DFT results

When the reaction cyclo[C(CH2CH3)CH2CH2CH2CH2]* → cyclo[C(CH2CH3)CH2CH2CH2CH]* + H* on Ru(0001) is calculated with rev-vdW-DF2 (remark: the saddle is mainly another motion than the bond's breaking), the dTS(C-H), breaking bond is 1.16 Å, the transition-state imaginary-mode wavenumber with immobile slab atoms, sign dropped is 103 cm⁻¹, the net Bader charge of the adsorbate at the transition state is -0.12 e and the ΔE_ZPE‡ for the forward reaction is -0.02 eV.

We ran rev-vdW-DF2 on the reaction CH2CHCHCH2* → CH2CHCHCH* + H* on Rh(111) and found that its dTS(C-H), breaking bond is 1.59 Å, its transition-state imaginary-mode wavenumber with immobile slab atoms, sign dropped is 815 cm⁻¹, its net Bader charge of the adsorbate at the transition state is -0.22 e and its ΔE_ZPE‡ for the forward reaction is -0.16 eV.